MgSeSnTe (P6$_3$mc); rVV10 (remark: without LO-TO splitting); highest zone-center phonon frequency 267 cm-1
Sc-Ru-Ni-Al compound ScRuNiAl (F$\bar{4}$3m); DFT-PBEsol (remark: without LO-TO splitting); highest zone-center phonon frequency 309 cm-1
YP5 (P21/m), +1.6% uniaxial strain along [010], other dimensions held; MACE-MPA-0 (machine-learned potential) (remark: without LO-TO splitting); highest zone-center phonon frequency 366 cm-1
Cd4Mg3Se2Te5 (R3m); DFT-r2SCAN (remark: without LO-TO splitting); highest zone-center phonon frequency 302 cm-1
In-Pd-Ni compound In$_2$PdNi (P4/mmm), +6.75% shear strain between [001] and [100]; PET-OMat-S (machine-learned potential) (remark: without LO-TO splitting); highest zone-center phonon frequency 198 cm-1
GeBiTe2Se (C2), +1% biaxial strain in the (001) plane; rVV10 (remark: without LO-TO splitting); highest zone-center phonon frequency 272 cm-1
calcium scandium niobium oxide Ca$_2$ScNbO$_6$ (R$\bar{3}$), on the lattice of Sr2ScNbO6; DFT-r2SCAN (remark: without LO-TO splitting); highest zone-center phonon frequency 759 cm-1
TiTa4Mo (C2/m), -0.75% uniaxial strain along [100]; EAM (force field) (remark: without LO-TO splitting); highest zone-center phonon frequency 241 cm-1